Computed values

r²SCAN gives Mg3PdAl5 [P-62m] a volume of 17.8 Å³ per atom. LDA gives NaCa2N [P-3m1] a volume of 24.7 Å³ per atom.